1. LaNi2 in C2/m: r²SCAN reflectance (450 nm) 56 %, reflectance (550 nm) 55 %, reflectance (633 nm) 56 %, reflectance (650 nm) 56 %
2. Pd8Ga2Te in Immm: r²SCAN reflectance (450 nm) 55 %, reflectance (550 nm) 61 %, reflectance (633 nm) 61 %, reflectance (650 nm) 61 %
3. ScHf2ZrP4 in P2/m: r²SCAN reflectance (450 nm) 36 %, reflectance (550 nm) 35 %, reflectance (633 nm) 35 %, reflectance (650 nm) 36 %
4. Ba3Pd3Ge in Cmcm: r²SCAN reflectance (450 nm) 42 %, reflectance (550 nm) 43 %, reflectance (633 nm) 45 %, reflectance (650 nm) 47 %
5. La3Au2Zn9 in Immm: r²SCAN reflectance (450 nm) 63 %, reflectance (550 nm) 63 %, reflectance (633 nm) 65 %, reflectance (650 nm) 65 %
6. TiFeNiGa in F-43m: r²SCAN reflectance (450 nm) 50 %, reflectance (550 nm) 50 %, reflectance (633 nm) 49 %, reflectance (650 nm) 50 %
7. TaNb12In3 in Pmmm: r²SCAN reflectance (450 nm) 56 %, reflectance (550 nm) 59 %, reflectance (633 nm) 61 %, reflectance (650 nm) 62 %
8. SrY3Pt8 in P3m1: r²SCAN reflectance (450 nm) 53 %, reflectance (550 nm) 52 %, reflectance (633 nm) 54 %, reflectance (650 nm) 55 %